Simulation summary

[TM] In2GaTe3(110) surface [#139], 12.1 Å thick (remark: doubtful): average DOS within approximately ±0.2 eV of the Fermi level = 0.396 states/eV per atom
[mTASK] CaLa4Au5 [#123]: average DOS within approximately ±0.2 eV of the Fermi level = 0.606 states/eV per atom
[DFT-PBEsol] La2AgSi [#11]: average DOS within approximately ±0.2 eV of the Fermi level = 1.040 states/eV per atom, modulus of rigidity (Hill average) = 19.47 GPa, VRH Young's modulus = 52.14 GPa, ν (Hill average) = 0.339, longitudinal sound velocity vl (polycrystalline) = 3.495 km s⁻¹, polycrystalline transverse sound velocity = 1.726 km s⁻¹
[TM] Mn3Fe4 [C2/m]: average DOS within approximately ±0.2 eV of the Fermi level = 1.140 states/eV per atom, spin polarization near EF = 53.72 %, largest atomic spin magnetic moment = 2.061 μB
[DFT-PBEsol] YV2Al4 [I4/mmm], (101) surface, 4.1 Å film: average DOS within approximately ±0.2 eV of the Fermi level = 1.144 states/eV per atom
[r2SCAN+rVV10] Sc4NbCo5(110) surface [#123], 8.7 Å thick: average DOS within approximately ±0.2 eV of the Fermi level = 0.625 states/eV per atom, spin polarization near EF = -6.54 %, largest atomic spin magnetic moment = 1.425 μB
[DFT-PBEsol] PdNi2P(010) surface [#63], 8.3 Å thick: average DOS within approximately ±0.2 eV of the Fermi level = 0.634 states/eV per atom
[PBEsol+SOC] SrPt2CuGa [#119]: average DOS within approximately ±0.2 eV of the Fermi level = 0.443 states/eV per atom
[DFT (LDA)] Pd2AuAgSn4(10-10) surface [#164], 10.8 Å thick: average DOS within approximately ±0.2 eV of the Fermi level = 0.475 states/eV per atom
[DFT (r2SCAN)] Mn3Ga2Al2(100) surface [#12], 12.1 Å thick: average DOS within approximately ±0.2 eV of the Fermi level = 0.569 states/eV per atom, spin polarization near EF = -33.21 %, largest atomic spin magnetic moment = 3.727 μB
[WC] FeF2 [C2/m] (remark: not the ground state): average DOS within approximately ±0.2 eV of the Fermi level = 0.529 states/eV per atom, spin polarization near EF = -100 %, largest atomic spin magnetic moment = 3.661 μB [experimental value: FeF2 (P42/mnm): ordered moment = 4 μB (for Fe, 23 K)]
[HSE12+SOC] PtSi2(110) surface [#58], 12.3 Å thick: average DOS within approximately ±0.2 eV of the Fermi level = 0.252 states/eV per atom
[HSE12s] La6Co2Pd [P-31m], (11-20) surface, 3.5 Å film (remark: doubtful): average DOS within approximately ±0.2 eV of the Fermi level = 1.057 states/eV per atom
[MS-PBEl] Hf3N2 [#167]: average DOS within approximately ±0.2 eV of the Fermi level = 0.366 states/eV per atom
[DFT-PBEsol] V5Al2 [#12]: average DOS within approximately ±0.2 eV of the Fermi level = 1.191 states/eV per atom
[hybrid DFT (HSE06)] IrRh2In4 [#166]: average DOS within approximately ±0.2 eV of the Fermi level = 0.412 states/eV per atom